{"compound": "NiZnAl4", "space_group": "I41/amd", "system": "(110) surface, 4.1 Å film", "method": "LDA", "N(E) within ~0.2 eV of E_F [states/eV per atom]": 0.548}
{"compound": "AgCsS3Te", "space_group": "P21/c", "system": "P_S (site 3 of 3), 1/12 substitution", "method": "PBEsol", "remark": "doubtful", "substitution energy E_sub [eV]": 1.7}